crystal & space group & system & method & remark & result \\
\hline
Cd2Zn2S3Te & #160 & (11-20)-oriented surface, 6.1 Å film & N12-SX & - & conduction band minimum below the vacuum level 3.29 eV \\
Cu2CdGeSTe3 & Cm & (010) surface, 4.2 Å film & r2SCAN & - & surface energy 0.38 J/m2 \\
Pt2Cu3Al4 & P2/m & - & r2SCAN & - & near-Fermi-level density of states (DOS, window half-width ≈ 0.4 eV) 0.325 states/eV per atom \\
La2MnNiO6 & P21/c & - & BEEF-vdW & doubtful: it includes the strain energy of another functional's geometry & formation enthalpy -2.54 eV/atom \\
Ti6Sn2Pt & #189 & - & LDA & doubtful: it includes the strain energy of another functional's geometry & formation enthalpy -0.46 eV/atom \\
Ca4NAsTe & Cmcm & S substituting for As, 1 in 4 & r2SCAN & - & lattice parameter along the a axis 6.676 Å; lattice parameter b 15.37 Å; c-axis lattice parameter 6.679 Å; average distance from the impurity site to the 9 nearest atoms 3.302 Å; volumetric strain based on volume per atom -0.640 % \\
In4Ga3P6As & #160 & - & HSE06 & - & calculated widest band gap in the vicinity of the Fermi level 1.037 eV; calculated energy gap between occupied and unoccupied states 1.037 eV \\
SnB2TiO6 & #148 & point defect Bi_Ti, 1 in 4 & PBEsol & - & cell spin magnetic moment 1 Bohr magnetons; largest atomic spin magnetic moment 0.206 Bohr magnetons \\
Mg4Pt2Ag & #166 & (10-11)-oriented surface, 11.5 Å film & r2SCAN & - & surface energy 1.27 J/m2 \\
Ti3Mo & #74 & (110)-oriented surface, 9.0 Å film & optB88-vdW & doubtful: it includes the strain energy of another functional's geometry & surface energy 2.11 J/m2 \\
Zn7S6Te & #160 & point defect Te_Zn^0 (site 7 of 7), 42-atom cell, from the pure elements & PBEsol & - & energy of formation 2.75 eV \\
PbCd5S3Se3 & #8 & point defect V_Se^0 (site 3 of 3), 36-atom cell & GW (G0W0@r2SCAN) & - & calculated widest band gap in the vicinity of the Fermi level 1.857 eV; calculated energy gap between occupied and unoccupied states 1.857 eV \\
Hf2ZrTiS8 & #6 & - & r2SCAN+D3(BJ) & - & volume per atom 21.6 Å^3/atom \\
Mg5PdAl & #123 & point defect Pd_Al^0, 56-atom cell & LAK & - & near-Fermi-level density of states (DOS, window half-width ≈ 0.4 eV) 0.336 states/eV per atom \\
Mg4Pd3 & R-3 & Li substituting for Pd, 1 in 12 & r2SCAN+rVV10+SOC & doubtful & near-Fermi-level density of states (DOS, window half-width ≈ 0.4 eV) 0.363 states/eV per atom \\
LiZn2GaSe4 & #121 & point defect Sn_Ga, 1 in 4 & LDA & doubtful: it includes the strain energy of another functional's geometry & energy of substitution 1.46 eV \\